{"formula": "cubic perovskite TlMnCl3", "sg": "Pm-3m", "case": "Cu substituting for Mn, 1 in 6", "xc": "DFT-HSE06", "calculated widest DOS gap near the Fermi level EF [eV]": 2.691, "calculated energy gap between occupied and unoccupied states [eV]": 0.825, "cell spin magnetic moment [μB]": 4, "highest spin magnetic moment among all atomic sites [μB]": 4.543}
{"formula": "WMoS2Te2", "sg": "R3m, #160", "case": "bromine at the sulfur position (next to 3 Mo), 1/8 substitution", "xc": "DFT-HSE06", "calculated widest DOS gap near the Fermi level EF [eV]": 0.471, "calculated energy gap between occupied and unoccupied states [eV]": 0.000}
{"formula": "uranium cadmium oxide UCd2O5", "sg": "C2/c, #15", "case": "neutral oxygen monovacancy (site 3 of 3), simulation box of 32 atoms", "xc": "r2SCANh", "calculated widest DOS gap near the Fermi level EF [eV]": 1.948, "calculated energy gap between occupied and unoccupied states [eV]": 1.948}
{"formula": "ordered CdS0.125Te0.875", "sg": "Amm2, #38", "xc": "DD-RSH-CAM", "calculated widest DOS gap near the Fermi level EF [eV]": 1.568, "calculated energy gap between occupied and unoccupied states [eV]": 1.568}
{"formula": "Mg2Zn5O7", "sg": "C2/m", "case": "Cd substituting for Zn (site 1 of 3), 1 in 15", "xc": "r2SCAN+D3(BJ)-ATM", "calculated widest DOS gap near the Fermi level EF [eV]": 2.066, "calculated energy gap between occupied and unoccupied states [eV]": 2.066}
{"formula": "strontium magnesium copper arsenide Sr3Mg2Cu2As4", "sg": "P-3m1, #164", "xc": "DFT-HSE06", "calculated widest DOS gap near the Fermi level EF [eV]": 1.049, "calculated energy gap between occupied and unoccupied states [eV]": 1.049}
{"formula": "silicon diselenide (SiSe2)", "sg": "P21/c, #14", "case": "silver at the silicon position (site 1 of 2), 6.25% Ag doping", "experiment": "undoped SiSe2 (phase not stated): band gap 2.4 eV", "xc": "PBEsol+D3", "calculated widest DOS gap near the Fermi level EF [eV]": 1.150, "calculated energy gap between occupied and unoccupied states [eV]": 0.000}
{"formula": "CaH4SeO6", "sg": "C2/c", "case": "neutral H vacancy (site 1 of 2), 24-atom cell", "xc": "DFT-HSE06", "calculated widest DOS gap near the Fermi level EF [eV]": 3.469, "calculated energy gap between occupied and unoccupied states [eV]": 3.469, "cell spin magnetic moment [μB]": 1}
{"formula": "gadolinium yttrium oxide Gd3YO6", "sg": "R-3, #148", "xc": "DD-r2SCANH", "calculated widest DOS gap near the Fermi level EF [eV]": 6.296, "calculated energy gap between occupied and unoccupied states [eV]": 6.296, "highest spin magnetic moment among all atomic sites [μB]": 6.944}
{"formula": "cadmium zinc selenide CdZn2Se3", "sg": "I-4m2, #119", "xc": "DFT-PBEsol", "calculated widest DOS gap near the Fermi level EF [eV]": 0.867, "calculated energy gap between occupied and unoccupied states [eV]": 0.867}
{"formula": "Fe2ZrO5", "sg": "Cmcm", "case": "neutral Fe vacancy, 48-atom cell", "xc": "DFT-HSE06", "calculated widest DOS gap near the Fermi level EF [eV]": 1.735, "calculated energy gap between occupied and unoccupied states [eV]": 1.735, "cell spin magnetic moment [μB]": 2, "highest spin magnetic moment among all atomic sites [μB]": 4.142}
{"formula": "ordered Hf0.8Ti0.2S2", "sg": "P-3m1, #164", "case": "neutral hafnium monovacancy (site 1 of 2), simulation box of 45 atoms", "xc": "r2SCAN+D3(BJ)", "calculated widest DOS gap near the Fermi level EF [eV]": 0.638, "calculated energy gap between occupied and unoccupied states [eV]": 0.638}
{"formula": "SrCaS2O8", "sg": "P-3m1, #164", "case": "nitrogen at the oxygen position (1-fold site), 1/24 substitution", "xc": "r2SCAN+D3(BJ)-ATM", "calculated widest DOS gap near the Fermi level EF [eV]": 4.550, "calculated energy gap between occupied and unoccupied states [eV]": 0.000}
{"formula": "ordered Cd0.5Zn0.5O", "sg": "P-4m2, #115", "xc": "DFT-HSE06", "calculated widest DOS gap near the Fermi level EF [eV]": 1.438, "calculated energy gap between occupied and unoccupied states [eV]": 1.438}
{"formula": "sulvanite-type Cu3VTe4", "sg": "P-43m", "xc": "DFT-HSE06", "calculated widest DOS gap near the Fermi level EF [eV]": 1.149, "calculated energy gap between occupied and unoccupied states [eV]": 1.149}
{"formula": "hexagonal Ga2S3", "sg": "P61", "case": "Cd substituting for Ga (site 2 of 2), 1 in 12", "experiment": "undoped Ga2S3 (α, monoclinic, Cc): optical gap 3.44 eV", "xc": "DFT-r2SCAN", "remark": "doubtful", "calculated widest DOS gap near the Fermi level EF [eV]": 1.626}
{"formula": "Ga4Al2PAs5", "sg": "R3, #146", "xc": "DD-RSH-CAM", "calculated widest DOS gap near the Fermi level EF [eV]": 1.784, "calculated energy gap between occupied and unoccupied states [eV]": 1.784}
{"formula": "yttrium scandium aluminum nitride YSc4Al3N8", "sg": "R3m, #160", "case": "arsenic at the nitrogen position (site 7 of 8), 3.12% As doping", "xc": "GW (G0W0@r2SCAN)", "calculated widest DOS gap near the Fermi level EF [eV]": 0.901, "calculated energy gap between occupied and unoccupied states [eV]": 0.901}
{"formula": "kesterite CZTSe", "sg": "I-4, #82", "experiment": "band gap 1.04 eV", "xc": "LAK", "remark": "doubtful", "calculated widest DOS gap near the Fermi level EF [eV]": 0.377}
{"formula": "hafnium zirconium titanium oxide HfZr2TiO8", "sg": "C2/m, #12", "case": "neutral zirconium monovacancy, simulation box of 36 atoms", "xc": "DFT-r2SCAN", "calculated widest DOS gap near the Fermi level EF [eV]": 2.327, "calculated energy gap between occupied and unoccupied states [eV]": 0.628}
{"formula": "rhombohedral Bi2Se3", "sg": "R-3m", "experiment": "band gap 0.27 eV (tetradymite, 298 K)", "xc": "r2SCAN+rVV10", "calculated widest DOS gap near the Fermi level EF [eV]": 0.595, "calculated energy gap between occupied and unoccupied states [eV]": 0.595}
{"formula": "IrSF", "sg": "R3m, #160", "xc": "TASK", "calculated widest DOS gap near the Fermi level EF [eV]": 1.812, "calculated energy gap between occupied and unoccupied states [eV]": 1.812}
{"formula": "PdSi3P4", "sg": "I-42m", "case": "As substituting for Si (site 1 of 2), 1 in 12", "xc": "DFT-HSE06", "calculated widest DOS gap near the Fermi level EF [eV]": 0.621, "calculated energy gap between occupied and unoccupied states [eV]": 0.000}
{"formula": "UPbO4", "sg": "Pbcm", "case": "Ga substituting for Pb, 1 in 4", "xc": "DFT-r2SCAN", "calculated widest DOS gap near the Fermi level EF [eV]": 1.482, "calculated energy gap between occupied and unoccupied states [eV]": 0.000}